First-principles data

Within r2SCAN with HSE06 band edges, V_O in triclinic barium zinc pyrophosphate (space group P-1) (site 2i at 0.07 0.89 0.3) is found to have a spectral width of the emission at T = 300 K (h⁺ capture, initial q = -1) of 0.77 eV. Si_i in zircon-type ZrSiO4 was studied in r2SCAN with HSE06 band edges, where its no-phonon line energy for hole trapping by the defect in charge state 0 equals 4.20 eV, its Franck–Condon relaxation energy on hole trapping by the 0 charge state equals 1.29 eV, its ⟨ħω⟩ (h⁺ capture, initial q = 0) equals 65 meV, its classical energy barrier for hole capture by multiphonon emission at charge 0 equals 1.63 eV, its emission peak energy for radiative hole capture in charge state 0 equals 2.90 eV and its spectral width of the emission at T = 300 K (h⁺ capture, initial q = 0) equals 0.74 eV. Within r²SCAN, the (110) surface of HfB12 (space group Fm-3m) (ending in 5 B over 5 B) is found to have a WF of 5.13 eV. Within HSE06, V_Y in monoclinic Y4C7 (space group P21/c) (site 4e at 0.12 0.04 0.38) is found to have a (-1/0) acceptor level above the valence band of 0.00 eV, a (-1/0) acceptor level below the conduction band of 1.18 eV, a (-2/-1) double acceptor level above the valence band of 0.03 eV, a (-2/-1) double acceptor level below the conduction band of 1.15 eV, a (-3/-2) triple acceptor level above the valence band of 0.07 eV and a (-3/-2) triple acceptor level below the conduction band of 1.11 eV.